Formula	Symmetry	System	Theory	Surface energy [J m-2]
rhombohedral SiAs2Te4(0001)	R-3m, rhombohedral	top layer Te, then As	r2SCAN+rVV10	0.18
cubic Na3OCl(210)	Pm-3m, cubic	top layer half a layer of NaCl, then Na2O	r2SCAN	0.59
orthorhombic MgSrSi(101)	Pnma, orthorhombic	top layer SrSi, then Sr	r2SCAN	0.73
TbCo2Si2	I4/mmm	(101) surface, ending in Si over Co	r2SCAN	2.30
tetragonal SnAuCu(101)	I4/mmm, tetragonal	top layer half a layer of Cu, then Au	r2SCAN	0.92
CuGa2S4	P-42m	(001) surface, ending in half a plane of Cu over 2 S	r2SCAN	0.38
Ba3Al2Ge2	Immm	(011) surface, ending in half a plane of Ba over Ba and Ge	r2SCAN	0.77
orthorhombic GeB3(011)	Imma, orthorhombic	top layer 2 B, then GeB3	r2SCAN	2.54
two-layer pseudowollastonite (calcium metasilicate)	-	(10-1) slab, top layer O, then Ca	r2SCAN	0.78
rhombohedral NaBS2 (sodium metathioborate)	R-3c, rhombohedral	(10-11) slab, top layer S, then BS	r2SCAN	0.18
orthorhombic Nb2SrKO6F(001)	Immm, orthorhombic	top layer K, then 2 O	r2SCAN	0.33
rhombohedral Ga2ZnIrSc4(11-20)	R-3m, rhombohedral	top layer Ga2ZnIrSc4, then Ga2ZnIrSc4	r2SCAN	1.33